Compound & Space group & System & Method & Remark & Co K-edge E$_{0}$ (first inflection, FCH) [eV] & Energy of the first absorption maximum at the cobalt K edge in the full-core-hole (FCH) approximation [eV] & Co K-edge XAS energy at maximum intensity, E$_{max}$ (FCH) [eV] \\
\hline
cubic C27 Co1 Si26 & #216 & element: Co, hole: whole & r2SCAN, with a whole hole & may be 1 to 2 eV off in a magnet with no gap & 7716.8 & 7717.5 & 7734.0 \\